Simulation summary

crystal	space group	functional	result
KSr2RuNb2O9	P2/m	PBEsol	bulk modulus 188 GPa
MgSnSiO5	Pnnm	r²SCAN+rVV10	magnetization M 0.00 μB per atom
CaNi5N4	P4/mmm	r²SCAN	density 5.52 g/cm3; energy relative to the most stable decomposition products 289 meV per atom; atomization energy per atom 4.39 eV atom⁻¹; Fermi-level density of states 0.35 per eV per atom
Sr3ZrSe5	Fmmm	r²SCAN	calculated smallest direct gap 1.71 eV
Ca3CSe	Pnma	r²SCAN	cell volume per atom 23.8 A^3/atom
Sn2Ge	R3m	r²SCAN	magnetization M 0.00 μB per atom
Zr3Ti2Fe2Pd4Sn5(101) slab	P4_2/nmc	r²SCAN	surface energy γ 1.70 J m-2
Li9Ca2AlNF13	I4/mmm	r²SCAN	density 2.96 g/cm3; energy relative to the most stable decomposition products 30 meV per atom; atomization energy per atom 4.74 eV atom⁻¹